At the DFT-r2SCAN level, W shows a DOS within ~0.4 eV of E_F of 0.427 states/eV per atom.